Task: estimate the DFT-PBEsol result for Ca2LaO6Ta (R-3).
Answer: direction-averaged hole mass mh (harmonic mean) 2.768 mₑ, arithmetic mean of the Voigt and Reuss shear moduli 63.47 GPa, Hill Young's modulus EH 164.4 GPa, elastic stiffness coefficient c11 248.2 GPa and elastic stiffness coefficient c12 115.0 GPa

Q: What does DFT-r2SCAN give for PbLaPSe (R3m)?
A: The direction-averaged hole mass mh (harmonic mean) is 0.282 mₑ.